Within revPBE, C54 TiSi2 in Fddd is found to have a density of states within about 0.2 eV of the Fermi level of 0.366 states/eV per atom.

Within r2SCAN, NiAs-type SnPt(10-10) in P6<sub>3</sub>/mmc, No. 194 (3.6 Å film) is found to have a density of states within about 0.2 eV of the Fermi level of 0.502 states/eV per atom.

Within PBEsol, Ni<sub>2</sub>YSi<sub>2</sub>(100) in I4/mmm, No. 139 (7.8 Å film) is found to have a density of states within about 0.2 eV of the Fermi level of 0.648 states/eV per atom.

α-BiLi(110) (14.2 Å film) was studied in LDA, where its density of states within about 0.2 eV of the Fermi level equals 0.430 states/eV per atom.

Within r2SCAN, a (001)-oriented surface of FeB (iron monoboride) in Cmcm, No. 63 (4.4 Å film) is found to have a density of states within about 0.2 eV of the Fermi level of 0.667 states/eV per atom, a spin polarisation near the Fermi level of -66.17 % and a largest spin moment on one atom of 2.111 μB.

A (11-20)-oriented surface of NbP (niobium phosphide) in P-6m2, No. 187 (11.5 Å film) was studied in revPBE, where its density of states within about 0.2 eV of the Fermi level equals 0.494 states/eV per atom.

PdRuGe<sub>2</sub>(100) in P2<sub>1</sub>, No. 4 (14.7 Å film) was studied in PBE, where its density of states within about 0.2 eV of the Fermi level equals 0.335 states/eV per atom.

Within r2SCAN, fcc calcium(110) (9.8 Å film) is found to have a density of states within about 0.2 eV of the Fermi level of 1.248 states/eV per atom.